{"compound": "BaCaSn2O6", "space_group": "I-42m", "method": "PBEsol", "E_form [eV/atom]": -2.28}